Simulation summary

1. CdZnSn2As4(102) surface [No. 82]: r²SCAN+rVV10 surface energy per unit area 0.76 J/m^2
2. RbBr [P63/mmc], temperature: 300: Boltzmann equation in PET-MAD, on a structure that the potential relaxed and DFT didn't avg. phonon linewidth/frequency (300 K, BTE, ML potential) 4.80 %
3. chalcopyrite LiGaTe2 [I-42d], gap: HSE06, wavelength: 248, period: 100, width: 30, height: 190: r²SCAN+rVV10 with the gap of HSE06, with independent particles real part of the film's complex refractive index at 248 nm 2.80, k_film(248 nm) 1.63
4. Ag3InGa2Se6 [I-4]: r²SCAN+rVV10 max. principal κL (300 K, BTE, r2SCAN) 0.51 W/(m·K)
5. Rh3Sn2Si [No. 189]: r2SCAN net magnetization 0.00 μ_B/atom
6. RhIrSe3(01-12) surface [No. 148]: r²SCAN+rVV10 surface energy per unit area 0.94 J/m^2
7. Cs2Sb2(O2)F10 [No. 10]: HSE06 calculated smallest valence-to-conduction band separation at the same k-point 5.14 eV
8. La4SbO4Cl [No. 65]: r2SCAN bulk elastic modulus 67 GPa
9. HfTaNi [No. 127]: r2SCAN formation enthalpy -0.26 eV atom⁻¹
10. BaSrGa3 [Cmcm]: phonons alone in r²SCAN, at 300 K conduction-electron mean free path at 300 K calculated with r2SCAN plus any correction for spin-orbit interaction 2.1 nm, intrinsic (phonon-limited) resistivity ρe-ph at T = 300 K (r²SCAN plus SOC correction, if any) 157.43 μΩ-cm
11. V2SiO5 [Fddd]: r2SCAN cell volume per atom 11.2 A^3/atom
12. Zr4InC3 [No. 194]: PBEsol cell volume per atom 15.3 A^3/atom
13. ZrI3 [Pmmn]: r²SCAN+rVV10 bulk elastic modulus 14 GPa
14. NbMoO2F6 [No. 5], temperature: 300: r²SCAN+U+rVV10 Γ_4ph/Γ_total of heat-carrying phonons at 300 K (r2SCAN+U, BTE) 20.1 %, MFP above which phonons contribute half of κL at 300 K from the Boltzmann transport equation with r²SCAN+U 9.6 nm
15. Rb4Re2O9 [No. 1]: r2SCAN net magnetization 0.00 μ_B/atom
16. TiPdPb(111) surface [No. 81]: r2SCAN (remark: may be polar) surface energy per unit area 1.34 J/m^2